Calculated properties

crystal  space group  method  theoretical band gap [eV]  experiment
RuMg$_{2}$H$_{4}$  Cmcm, orthorhombic  GW (G₀W₀@r2SCAN)  2.0  -
Nb$_{3}$Bi$_{2}$Te$_{5}$  R3m, rhombohedral  HSE06  0.9  -
VBa$_{3}$O$_{5}$  I4/mcm, tetragonal  r2SCAN+U  1.0  -
CdCs$_{2}$GeTe$_{4}$  C2, monoclinic  HSE06  1.6  -
Ga3AlSb4  I-42m  r2SCAN+rVV10  0.7  -
PtNiO$_{3}$  R3c, rhombohedral  HSE06  2.5  -
wurtzite BeO  P6$_{3}$mc, hexagonal  DD-RSH-CAM  11.8  band gap 10.6 eV
Re6IrB3  P63mc  HSE06  0.0  -
VRuO$_{4}$  P$\bar{4}$2$_{1}$m, tetragonal  r2SCANh  0.8  -
Nb$_{3}$La$_{3}$Sr$_{2}$O$_{14}$  P2$_{1}$, monoclinic  HSE06  4.6  -
GeSi7O16  P3121  HSE06  7.3  -
Li$_{6}$BP$_{3}$O$_{8}$  Imm2, orthorhombic  HSE06  1.2  -